Compound & Space group & Method & Calculated band gap [eV] & expt. \\
\hline
Mg$_6$P$_3$N & Ia-3 & DFT (r2SCAN) & 0.87 & - \\
2H-ZnSe & - & hybrid DFT (HSE06) & 2.38 & band gap = 2.83 eV (wurtzite, 300 K) \\
LaMgZnNbN$_4$ & I-4 & hybrid DFT (HSE06) & 3.05 & - \\
K3Pb5ThF17 & P1, triclinic & hybrid DFT (HSE06) & 5.45 & - \\
BaPdP$_2$O$_7$ & C2/c & hybrid DFT (HSE06) & 3.80 & - \\
LiAl$_3$SiAs$_2$ & P3m1 & DD-RSH-CAM with spin-orbit coupling & 1.03 & - \\
Sc$_2$SnSe$_4$ & Pnma & r²SCAN+rVV10 & 0.74 & - \\
Mg5Si2N6 & C222 & hybrid DFT (HSE06) & 3.53 & - \\